DFT (r2SCAN) run on Fe₃Sn₇ (Im-3m) finished: average volume per atom = 21.0 Å^3/atom